Computed values

| compound | space group | system | functional | remark | result |
|---|---|---|---|---|---|
| SnO | - | two-dimensional (2D) nanosheet, in-plane uniaxial ε = +2.4%, ⊥ shortest lattice translation | PET-OMat-S (machine-learned potential) | - | strain energy E$_{s}$ 0.107 meV/atom; uniaxial membrane stress (negative in compression) 0.120 N/m |
| alpha-CdSO4 | - | -4.5% strain applied along the [001] axis | MACE-MPA-0 (machine-learned potential) | - | strain energy E$_{s}$ 5.097 meV/atom; stress along the uniaxial loading direction (positive for tension) -2.939 GPa |
| YSc2N3 | I4/mmm | +2.4% biaxial strain in the (001) plane, other dimensions held | PET-OMat-S (machine-learned potential) | - | strain energy E$_{s}$ 17.86 meV/atom; ⟨σ$_{∥}$⟩ (tension positive) 8.824 GPa |
| ordered NaTa$_{0.5}$Nb$_{0.5}$O$_{3}$ | P4/mmm | ε = +3.6% along [110], all other strain components zero | DFT-LDA | doubtful | strain energy E$_{s}$ 16.47 meV/atom |
| NaPt$_{3}$Al | P6/mmm | uniaxial strain ε = -2% along [0001] | GGA-PBE | - | strain energy E$_{s}$ 3.980 meV/atom; stress along the uniaxial loading direction (positive for tension) -3.903 GPa |
| CoPt$_{2}$Ni | Cmmm | +1% isotropic strain within the (010) plane | EAM (force field) | - | strain energy E$_{s}$ 1.099 meV/atom; ⟨σ$_{∥}$⟩ (tension positive) 1.372 GPa |
| Hf$_{2}$W$_{2}$C$_{3}$ | R-3m | ε = +1.5% along [0001], all other strain components zero | PET-OMat-S (machine-learned potential) | - | strain energy E$_{s}$ 3.278 meV/atom; stress along the uniaxial loading direction (positive for tension) 5.559 GPa |
| Pb2FeNbO6 | P4/mmm | +1% biaxial strain in the (100) plane, other dimensions held | SevenNet-0 (machine-learned potential) | - | strain energy E$_{s}$ 2.648 meV/atom; ⟨σ$_{∥}$⟩ (tension positive) 3.110 GPa |
| epsilon-FeSi | - | uniaxial strain ε = +1.6% along [111] | GGA-PBEsol | - | strain energy E$_{s}$ 3.259 meV/atom; stress along the uniaxial loading direction (positive for tension) 6.145 GPa |
| ordered In$_{0.5}$Ga$_{0.5}$Se$_{0.5}$Te$_{0.5}$ | R3m | -3% isotropic strain within the (0001) plane | DFT-LDA | - | strain energy E$_{s}$ 13.68 meV/atom; ⟨σ$_{∥}$⟩ (tension positive) -2.662 GPa |
| Pt$_{5}$AgCu$_{3}$Al$_{3}$ | P2/m | -2% isotropic strain within the (100) plane | MACE-MPA-0 (machine-learned potential) | - | strain energy E$_{s}$ 10.37 meV/atom; ⟨σ$_{∥}$⟩ (tension positive) -5.882 GPa |
| B1 PbS | - | ε = +2.4% along [001], all other strain components zero | GGA-PBEsol | - | strain energy E$_{s}$ 6.203 meV/atom; stress along the uniaxial loading direction (positive for tension) 3.056 GPa |